r²SCAN run on MgZrSb [P4/nmm] finished: compression modulus = 74 GPa
r²SCAN run on NiPd4 [R-3m] finished: compression modulus = 183 GPa
r2SCAN+rVV10 run on AgInGeS4 [I-4] finished: compression modulus = 36 GPa
r²SCAN run on Y3ZrIr8 [R3m] finished: compression modulus = 226 GPa
r2SCAN+U run on Cs2V4O9 [I-42d] finished: compression modulus = 43 GPa
r²SCAN run on RuRhGaSn [F-43m] finished: compression modulus = 197 GPa
r2SCAN+U run on Ba2FeScO5 [Cmc21] finished: compression modulus = 86 GPa
r²SCAN run on TaNb3Mn8 [P1] finished: compression modulus = 96 GPa